Calculated properties

Task: estimate the r2SCAN result for the (001) surface of tetragonal CaAl₂Si₂ (space group No. 139).
Answer: surface energy per unit area 0.5 J/m^2

Q: What does r2SCAN give for cubic DySb (space group No. 225)?
A: The formation energy per atom is -1.4 eV/atom.

Task: estimate the r2SCAN result for Ca23Ge4AsO32 (space group P1).
Answer: atomic volume 14 Å³/atom

Task: estimate the r2SCAN+rVV10 result for monoclinic Ag₂MgSnS₄ (space group No. 7).
Answer: atomic volume 24 Å³/atom

Task: estimate the r2SCAN+rVV10, without spin-orbit coupling, averaged at 300 K, over all directions result for monoclinic Cd₂ZnSe₃ (space group No. 9).
Answer: average effective mass of holes 0.75 m_0

Q: What does r2SCAN+D4 give for orthorhombic Y₃N₂ (space group No. 70)?
A: The ⟨γ⟩_Wulff is 1.20 J/m^2, the dominant facet family's share of the equilibrium crystal shape (ECS) area is 57 %, the flatness of the Wulff construction is 1.01, the Wulff shape elongation is 1.01 and the formation energy of a 5 nm nanoparticle is -1.375 eV/atom.

Q: What does r2SCAN give for the (112) surface of γ-Ca2SiO4 (space group Pnma)?
A: The surface energy per unit area is 1.2 J/m^2.

Task: estimate the G0W0 from r2SCAN, before the exciton result for TeSO4 (space group Cc).
Answer: calculated G₀W₀ quasiparticle gap (excitonic effects neglected) 4.96 eV

Task: estimate the r2SCAN result for tetragonal FeNi₉Ga₂ (space group No. 123).
Answer: formation energy per atom -0.2 eV/atom

Task: estimate the r2SCAN result for TiNi4As2 (space group P42/mnm).
Answer: formation energy per atom -0.4 eV/atom

Task: estimate the r2SCAN result for orthorhombic AgPtAsS₂ (space group No. 36).
Answer: density 7.57 g/cc, E_compound − E_competing phases -7 meV per atom and E_coh 3.84 eV/atom

Task: estimate the HSE06 result for Mo3S3I (space group R-3).
Answer: calculated electronic band gap 0.0 eV
In the lab, it shows a band gap of 0 eV (a metal, no gap).

Q: What does r2SCAN+rVV10 give for Li2CuSn (space group F-43m)?
A: The calculated electronic band gap is 0.0 eV.

Q: What does r2SCAN+U give for the C interstitial in monoclinic La₁₈Ni₁₂O₄₁ (space group No. 8)?
A: The ΔV_rel(C_i) is 47.5 Å³ and the net spin moment change of the simulation cell after inserting one carbon atom is 1.29 μ_B.

Q: What does HSE06 give for SiAs4Se8 (space group P-4)?
A: The calculated minimum vertical gap between the valence and conduction bands is 2.02 eV.

Task: estimate the r2SCAN+rVV10 result for the (011̄2) surface of delafossite YCuO₂ (space group No. 166).
Answer: ionisation energy 4.6 eV

Task: estimate the r2SCAN result for the (111) surface of cubic PtGe₂ (space group No. 225).
Answer: vacuum work function 4.4 eV

Q: What does r2SCAN+rVV10 give for ScSeS (space group C2/m)?
A: The net spin moment is 0.0 μ_B/atom.

Task: estimate the HSE06+D3 result for rhombohedral ordered Mg₀.₅Zn₀.₅Te₀.₅Se₀.₅ (space group No. 160).
Answer: calculated electronic band gap 2.7 eV

Q: What does r2SCAN give for dilute-limit Zr incorporation in orthorhombic Ta₃GaC (space group No. 63)?
A: The ΔH_sol(Zr) is -0.80 eV, the E_sol(Zr) at the solubility limit is 0.67 eV and the V(cell with one Zr solute) − V(pristine cell) is 4.1 Å³.

Task: estimate the r2SCAN result for EuGaSn (space group P63/mmc).
Answer: density 7.04 g/cc, E_compound − E_competing phases -37 meV per atom, E_coh 3.43 eV/atom and density of states at the Fermi level 0.22 per eV per atom

Q: What does HSEsol give for tetragonal BaMg₈Hg₁₅Cd₈S₃₂ (space group No. 82)?
A: The formation energy per atom is -0.8 eV/atom.

Q: What does a fit to the RPA's screening (on r2SCAN's bands) give for tetragonal Zn₂SiS₄ (space group No. 82)?
A: The inverse screening radius is 1.30 Å⁻¹.

Q: What does r2SCAN give for trigonal BaGe(PO₄)₂ (space group No. 147)?
A: The r2SCAN-calculated ε_inf is 2.92.